Computed values

We ran HSE06 on r²SCAN geometries on an H atom (neighbours Ga at 1.65 Å (which has 3 O), Zn at 1.76 Å (3 O); nearest O at 2.56 and 2.62 Å) at an O vacancy holding one H (charge -1; as H on metal; the missing O was bonded to 1 In, 1 Ga and 1 Zn; nearest metals Ga at 1.8 Å, Zn at 2.1 Å, In at 2.3 Å, Zn at 2.9 Å and Zn at 3.2 Å) in amorphous InGaZnO4 of low density (5.24 g/cm³) (remark: such values missed their lab check, which had only other elements; a learned potential made the glass; it may ionize in a larger cell; metals trap two of the electrons, and in HSE06 such forms are almost never as stable as charge +1) and found that its C_Q (e²qQ/h) of ²H is 0.083 MHz and its asymmetry η_Q of the quadrupole coupling tensor is 0.18.